DFT results

r2SCAN shifted to the HSE06 gap gives trigonal KRhBeH6 (P312) an ordinary-ray index of refraction at a wavelength of 589 nm of 2.12 and a refractive index n in the crystallographic c direction at λ = 589 nm of 1.85.

r2SCAN+rVV10 shifted to the HSE06 gap gives monoclinic Sr3Y2UP6 (C2/m) a refractive index at 589 nm normal to the ab plane of 3.59, a refractive index at 589 nm for light polarized along b of 3.76 and a refractive index n along [100] at λ = 589 nm of 4.08.

r2SCAN shifted to the HSE06 gap predicts that triclinic In2O(AsO4) (P-1) has a n(589 nm) at 21° from c of 2.04, a refractive index at 589 nm nearly normal to the bc plane of 2.07 and a refractive index at 589 nm for light polarized at 8° to b of 2.35.

r2SCAN+rVV10 shifted to the HSE06 gap gives monoclinic C11H14Cl3NO6 (P21) a n(589 nm) at 36° from c of 1.62, a n (λ = 589 nm, E at 27° to a) of 1.64 and a refractive index at 589 nm for light polarized along b of 1.67.

r2SCAN+rVV10 shifted to the HSE06 gap gives tetragonal AgI (P4/nmm) an ordinary-ray index of refraction at a wavelength of 589 nm of 2.39 and a refractive index n in the crystallographic c direction at λ = 589 nm of 2.47. As measured, AgI (hexagonal, P63mc) has a refractive index of 2.22 (at 589 nm, along c, 298 K). As measured, AgI (iodyrite, P63mc) has a refractive index of 2.21 (single crystal, at 589 nm, in the basal plane).

r2SCAN+rVV10 shifted to the HSE06 gap predicts that FrMnSe2 (C2/c) has a refractive index at 589 nm nearly normal to the bc plane of 2.07, a refractive index at 589 nm for light polarized at 12° to b of 2.70 and a n(589 nm) at 11° from c of 2.82.

r2SCAN+rVV10 shifted to the HSE06 gap predicts that C5H9N2O8Tb (C2221) has a refractive index n along [100] at λ = 589 nm of 1.61, a refractive index at 589 nm for light polarized along b of 1.63 and a refractive index n in the crystallographic c direction at λ = 589 nm of 1.57.

r2SCAN+rVV10 shifted to the HSE06 gap gives PbTcCl6 (C2/m) a refractive index at 589 nm nearly normal to the bc plane of 2.09, a refractive index at 589 nm for light polarized along b of 2.10 and a n(589 nm) at 3° from c of 2.40.

r2SCAN shifted to the HSE06 gap gives orthorhombic EuAlH5 (P212121) a refractive index n along [100] at λ = 589 nm of 2.50, a refractive index at 589 nm for light polarized along b of 2.47 and a refractive index n in the crystallographic c direction at λ = 589 nm of 2.42.

r2SCAN shifted to the HSE06 gap gives monoclinic K5CmMo4O16 (P2/m) a n(589 nm) at 51° from c of 1.87, a refractive index at 589 nm for light polarized along b of 1.87 and a n (λ = 589 nm, E at 35° to a) of 1.90.

r2SCAN+U shifted to the HSE06 gap predicts that monoclinic NH4NiGa2(PO4)3·2H2O (C2/c) has a refractive index at 589 nm normal to the ab plane of 1.59, a refractive index n along [100] at λ = 589 nm of 1.61 and a refractive index at 589 nm for light polarized along b of 1.63.

r2SCAN shifted to the HSE06 gap gives rhombohedral PmRhH6 (R-3m) an ordinary-ray index of refraction at a wavelength of 589 nm of 2.79 and a refractive index n in the crystallographic c direction at λ = 589 nm of 2.91.

r2SCAN shifted to the HSE06 gap gives tetragonal LiTlMgF6 (P42nm) an ordinary-ray index of refraction at a wavelength of 589 nm of 1.52 and a refractive index n in the crystallographic c direction at λ = 589 nm of 1.56.

r2SCAN+rVV10 shifted to the HSE06 gap gives Rb2EuBr4 (Pbam) a refractive index n along [100] at λ = 589 nm of 1.66, a refractive index at 589 nm for light polarized along b of 1.66 and a refractive index n in the crystallographic c direction at λ = 589 nm of 1.68.

r2SCAN shifted to the HSE06 gap gives monoclinic CaScAlSiO6 (P21/c) a n (λ = 589 nm, E at 50° to a) of 1.73, a n(589 nm) at 34° from c of 1.75 and a refractive index at 589 nm for light polarized along b of 1.75.

r2SCAN shifted to the HSE06 gap gives orthorhombic diantimony pentoxide (Pbam) a refractive index n along [100] at λ = 589 nm of 2.22, a refractive index at 589 nm for light polarized along b of 2.26 and a refractive index n in the crystallographic c direction at λ = 589 nm of 2.09. In the lab, Sb2O5 (phase not stated) shows a refractive index of 2 (mean index).

r2SCAN+U shifted to the HSE06 gap gives CaMg6MnO8 (P4/mmm) an ordinary-ray index of refraction at a wavelength of 589 nm of 1.81 and a refractive index n in the crystallographic c direction at λ = 589 nm of 1.80.

r2SCAN shifted to the HSE06 gap predicts that CuMg2TeO6 (P1) has a refractive index at 589 nm for light polarized at 60° to b of 1.85, a refractive index at 589 nm for light polarized at 31° to b of 1.92 and a n(589 nm) at 34° from c of 1.93.

r2SCAN+rVV10 shifted to the HSE06 gap predicts that (C6H6O2)(C10H2N4) (P-1) has a refractive index at 589 nm for light polarized at 12° to b of 0.17, a n (λ = 589 nm, E at 31° to a) of 1.92 and a n(589 nm) at 25° from c of 2.22.

r2SCAN shifted to the HSE06 gap predicts that monoclinic Li2LaYSe4 (P2/m) has an index of refraction for 589 nm light polarized perpendicular to the bc-plane of 2.56, a refractive index at 589 nm for light polarized along b of 2.69 and a refractive index n in the crystallographic c direction at λ = 589 nm of 2.69.

r2SCAN shifted to the HSE06 gap + spin-orbit coupling predicts that Ba6Bi3As (P21/c) has a refractive index at 589 nm for light polarized along b of 3.21, a n (λ = 589 nm, E at 8° to a) of 3.21 and a n(589 nm) nearly ⊥ ab of 3.40.

r2SCAN+rVV10 shifted to the HSE06 gap predicts that Bi2Sn3S8 (C2/m) has a n(589 nm) nearly ⊥ ab of 3.27, a refractive index at 589 nm for light polarized along b of 3.47 and a n (λ = 589 nm, E at 5° to a) of 3.78.

r2SCAN+rVV10 shifted to the HSE06 gap predicts that monoclinic C10H12N8O4 (C2/c) has a refractive index at 589 nm for light polarized along b of 1.71, an index of refraction for 589 nm light polarized perpendicular to the bc-plane of 1.91 and a refractive index n in the crystallographic c direction at λ = 589 nm of 2.07.

r2SCAN shifted to the HSE06 gap predicts that Ba2EuPuO6 (P21/c) has a refractive index at 589 nm normal to the ab plane of 2.06, a refractive index at 589 nm for light polarized along b of 2.12 and a refractive index n along [100] at λ = 589 nm of 2.15.

r2SCAN shifted to the HSE06 gap + spin-orbit coupling predicts that tetragonal LiGaPo2 (I-42d) has an ordinary-ray index of refraction at a wavelength of 589 nm of 3.21 and a refractive index n in the crystallographic c direction at λ = 589 nm of 3.12.

r2SCAN+rVV10 shifted to the HSE06 gap predicts that rhombohedral InSbTe3 (R3m) has an ordinary-ray index of refraction at a wavelength of 589 nm of 4.38 and a refractive index n in the crystallographic c direction at λ = 589 nm of 4.68.

r2SCAN+rVV10 shifted to the HSE06 gap gives Rb3Ac2PuSe6 (C2/m) a refractive index at 589 nm normal to the ab plane of 2.04, a refractive index at 589 nm for light polarized along b of 2.16 and a refractive index n along [100] at λ = 589 nm of 2.16.

r2SCAN+rVV10 shifted to the HSE06 gap gives triclinic KHg2AlBr4 (P1) a refractive index at 589 nm normal to the ac plane of 1.97, a n(589 nm) at 26° from c of 2.02 and a refractive index n along [100] at λ = 589 nm of 2.79.

r2SCAN+rVV10 shifted to the HSE06 gap gives hexagonal K3BaI4 (P63/mmc) an ordinary-ray index of refraction at a wavelength of 589 nm of 1.20 and a refractive index n in the crystallographic c direction at λ = 589 nm of 1.67.

r2SCAN shifted to the HSE06 gap gives monoclinic Na3LaPu2S6 (C2/m) a n(589 nm) nearly ⊥ ab of 2.12, a n (λ = 589 nm, E at 5° to a) of 2.38 and a refractive index at 589 nm for light polarized along b of 2.41.

r2SCAN shifted to the HSE06 gap gives tetragonal NH4CsCl2 (I41/amd) an ordinary-ray index of refraction at a wavelength of 589 nm of 1.58 and a refractive index n in the crystallographic c direction at λ = 589 nm of 1.56.

r2SCAN+U shifted to the HSE06 gap predicts that SrFeTeO6 (C2) has a n (λ = 589 nm, E at 9° to a) of 1.08, a n(589 nm) nearly ⊥ ab of 1.99 and a refractive index at 589 nm for light polarized along b of 2.93.